Calculated properties

unimolecular rate theory on PBE0-D3(BJ) gives gaseous cyclo[C(CO)CHCHCHCH] (10 Pa in 100 Pa N2) (remark: the same calculation in ωB97M-V missed its lab check on main-group rates; faster routes may be missing; the fastest channel needs a change of spin, so may be far slower) a log10 of an upper bound on the total one-step unimolecular decomposition rate in s⁻¹ (100 °C) of -27.0, a log10 of an upper bound on the total one-step unimolecular decomposition rate in s⁻¹ (200 °C) of -17.4, a log10 of an upper bound on the total one-step unimolecular decomposition rate in s⁻¹ (300 °C) of -11.1, a log10 of an upper bound on the total one-step unimolecular decomposition rate in s⁻¹ (400 °C) of -6.7 and a temperature at which an upper bound on the total one-step unimolecular decomposition rate reaches 0.01 s⁻¹ of 560 °C.